Calculated properties

Task: estimate the DFT-PBEsol result for Mg3Y3AgZn2 (space group P-62m).
Answer: ΔH_f -0.29 eV atom⁻¹

Task: estimate the optB88-vdW result for ZrTiSn2S4Se4 (space group P-1) (remark: doubtful: it includes the strain energy of another functional's geometry).
Answer: ΔH_f -0.93 eV atom⁻¹

Task: estimate the DFT-PBEsol result for Cd4 Hg1 Se1 Te4 (space group I-4, No. 82).
Answer: ΔH_f -0.37 eV atom⁻¹

Q: What does PET-OMat-S (machine-learned potential) give for La6 N6 Ni4 P3 Sb1 (space group Amm2, No. 38)?
A: The ΔH_f is -1.14 eV atom⁻¹.